Simulation summary

Compound	Space group	System	Method	Result
CsRbTlSb(1 0 0) surface	Imm2, No. 44	thickness t = 9.2 Å	DFT (r2SCAN)	γ_surf 0.21 J m⁻²
E-phase TiNiSi	-	neutral missing silicon atom (V_Si), 24-atom supercell, elemental reference states	DFT (r2SCAN)	E_form 3.83 eV